DFT results

r2SCAN gives Si substituting for Co at the coincidence interface of B20 CoSi(001) with Ti(0001) (interfacial area of 1.15 nm² per antisite, 6:15 surface-cell matching, rotated 0°, strains of 3.4% and -0.5% applied to Ti) (remark: not checked against measurements; an idealized interface, with no sites tried inside the Ti; the partner has distorted; a lower, rearranged form isn't counted; may not be fully relaxed; the host has moments that may be an artifact; the interface was relaxed in a higher electronic state; the conductor would break within itself first) a free-surface segregation energy from a substitutional site in bulk CoSi (negative if bound) (antisite atom on the Ti fracture surface) of -2.96 eV.

r2SCAN predicts that S substituting for Co at the coincidence interface of B20 CoSi(001) with Ru(0001) (1 solute per 0.96 nm², 5:15 surface unit cell match, twist angle 11.6°, Ru strain 2.5% and -1.4%) (remark: not checked against measurements; an idealized interface, with no sites tried inside the Ru; the host has moments that may be an artifact; the interface was relaxed in a higher electronic state; the conductor would break within itself first) has a free-surface segregation energy from a substitutional site in bulk CoSi (negative if bound) (solute on the Ru fracture surface) of -6.98 eV.

r2SCAN predicts that Co-site Si at the commensurate B20 CoSi(001)/TiN(111) heterointerface, N-terminated on the TiN side (1.15 nm² per antisite atom, 6:15 surface unit cells, rotation angle 0°, misfit strains of 1.5% and -2.4% taken up by TiN) (remark: not checked against measurements; an idealized interface, with no sites tried inside the TiN; may not be fully relaxed; the host has moments that may be an artifact; the interface was relaxed in a higher electronic state) has a surface segregation energy E_seg^surf relative to the antisite in bulk CoSi, antisite on the CoSi fracture surface (negative if bound) of -2.48 eV.

r2SCAN predicts that Si substituting for Co at the coincidence interface of B20 CoSi(001) with bcc Ta(110) (one antisite atom per 1.15 nm², matched at 6:15 surface cells, rotated by 1°, Ta strained by 2.7% and -3.2%) (remark: not checked against measurements; an idealized interface, with no sites tried inside the Ta; the host has moments that may be an artifact; the interface was relaxed in a higher electronic state; the conductor would break within itself first) has a free-surface segregation energy from a substitutional site in bulk CoSi (negative if bound) (antisite atom on the Ta fracture surface) of -2.60 eV.

r2SCAN predicts that As substituting for Si at the coincidence interface of B20 CoSi(001) with Ta-terminated WC-type TaN(0001) (one impurity atom per 1.54 nm², near-coincidence match of 8:21 surface cells, in-plane rotation 0°, misfit accommodated by straining TaN -0.5% and -1.5%) (remark: not checked against measurements; an idealized interface, with no sites tried inside the TaN; the host has moments that may be an artifact; the interface was relaxed in a higher electronic state; the conductor would break within itself first) has a surface segregation energy of a substitutional solute from bulk CoSi onto the CoSi fracture surface (< 0 when bound) of -1.72 eV.